DFT results

| Crystal | Space group | Method | Energy of formation [eV/atom] |
|---|---|---|---|
| tetragonal PbCu₂As₂ | I4̄2d | PET-OMAD-S (machine-learned potential) | 0.27 |